Calculated properties

BaSr₂ZnO₄ in Cmcm, no. 63 by r2SCAN meta-GGA (remark: has imaginary modes) → high-frequency dielectric constant 3.77, refractive index (RI) 1.94, n_max − n_min 0.055, reflectance in the transparent region below the gap 0.102, clamped-ion polarisability 15.3 Å³ per formula unit, frequency of the highest polar LO mode 597 cm^-1
K₃La(AsO₄)₂ in P2₁, no. 4 by HSE06 hybrid DFT → high-frequency dielectric constant 2.78, refractive index (RI) 1.67, n_max − n_min 0.045, reflectance in the transparent region below the gap 0.063, clamped-ion polarisability 19.8 Å³ per formula unit
BaHgS₂ in Pmc2₁, no. 26 by r2SCAN and r2SCAN+rVV10 → high-frequency dielectric constant 6.12, ε_ion 8.37, refractive index (RI) 2.47, n_max − n_min 0.039, reflectance in the transparent region below the gap 0.180, clamped-ion polarisability 16.7 Å³ per formula unit
Na₂Ho₂B₂TeO₁₀ in P2₁/c, no. 14 by HSE06 hybrid DFT → high-frequency dielectric constant 3.06, refractive index (RI) 1.75, n_max − n_min 0.022, reflectance in the transparent region below the gap 0.074, clamped-ion polarisability 19.7 Å³ per formula unit
chondrodite (Mg₅Si₂O₈F₂) by r2SCAN meta-GGA → high-frequency dielectric constant 2.56, ε_ion 4.00, refractive index (RI) 1.60, n_max − n_min 0.030, reflectance in the transparent region below the gap 0.053, clamped-ion polarisability 14.5 Å³ per formula unit; vs experimental value: refractive index = 1.604 (chondrodite, at 589 nm, least principal value), size of the birefringence = 0.03 (chondrodite)
YAlIrO₆ in P3̄1c, no. 163 by HSE06 hybrid DFT → high-frequency dielectric constant 5.65, refractive index (RI) 2.38, n_max − n_min 0.229, reflectance in the transparent region below the gap 0.166, clamped-ion polarisability 15.3 Å³ per formula unit
Au₃ScO₆ in P1̄, no. 2 by HSE06 hybrid DFT → high-frequency dielectric constant 5.63, refractive index (RI) 2.37, n_max − n_min 0.679, reflectance in the transparent region below the gap 0.166, clamped-ion polarisability 19.5 Å³ per formula unit
BaSr₃Sn₂ in Pmc2₁, no. 26 by r2SCAN meta-GGA → high-frequency dielectric constant 13.9, ε_ion 11.8, refractive index (RI) 3.73, n_max − n_min 0.143, reflectance in the transparent region below the gap 0.333, clamped-ion polarisability 46.5 Å³ per formula unit
thortveitite-type Ca2As2O7 in C2/m by HSE06 hybrid DFT → high-frequency dielectric constant 2.77, refractive index (RI) 1.67, n_max − n_min 0.038, reflectance in the transparent region below the gap 0.062, clamped-ion polarisability 14.0 Å³ per formula unit
MgScON in P4/mmm, no. 123 by r2SCAN meta-GGA → high-frequency dielectric constant 6.19, ε_ion 21.2, refractive index (RI) 2.49, n_max − n_min 0.502, reflectance in the transparent region below the gap 0.182, clamped-ion polarisability 6.40 Å³ per formula unit
K₃Nb₃Si₂O₁₃ in P6̄2c, no. 190 by r2SCAN meta-GGA (remark: has imaginary modes) → high-frequency dielectric constant 4.13, refractive index (RI) 2.03, n_max − n_min 0.197, reflectance in the transparent region below the gap 0.116, clamped-ion polarisability 34.4 Å³ per formula unit, frequency of the highest polar LO mode 1151 cm^-1
SrTiO₃ in P6₃/mmc, no. 194 by HSE06 hybrid DFT → high-frequency dielectric constant 4.73, refractive index (RI) 2.17, n_max − n_min 0.049, reflectance in the transparent region below the gap 0.137, clamped-ion polarisability 8.15 Å³ per formula unit; vs experimental value: SrTiO3 (Pm-3m): electronic permittivity = 6.2 (square of refractive index); SrTiO3 (phase not stated): refractive index = 2.38 (4.2 to 300 K), size of the birefringence = 0.001 (single crystal, 99% 18O-substituted, ferroelectric, approximate low-temperature maximum, zero field, rotating analyzer)
MgC₂S₂O₆F₆ in R3̄, no. 148 by r2SCAN and r2SCAN+rVV10 → high-frequency dielectric constant 2.11, ε_ion 1.16, refractive index (RI) 1.45, n_max − n_min 0.009, reflectance in the transparent region below the gap 0.034, clamped-ion polarisability 13.8 Å³ per formula unit
α-SnF2 in C2/c by r2SCAN meta-GGA → high-frequency dielectric constant 3.46, ε_ion 19.5, refractive index (RI) 1.86, n_max − n_min 0.091, reflectance in the transparent region below the gap 0.090, clamped-ion polarisability 5.67 Å³ per formula unit
andalusite-type Al₂GeO₅ by r2SCAN meta-GGA (remark: has imaginary modes) → high-frequency dielectric constant 2.85, ε_ion 4.42, refractive index (RI) 1.69, n_max − n_min 0.019, reflectance in the transparent region below the gap 0.065, clamped-ion polarisability 8.23 Å³ per formula unit
La₄MgTi₃O₁₂ in P1̄, no. 2 by HSE06 hybrid DFT → high-frequency dielectric constant 4.94, refractive index (RI) 2.22, n_max − n_min 0.064, reflectance in the transparent region below the gap 0.144, clamped-ion polarisability 33.7 Å³ per formula unit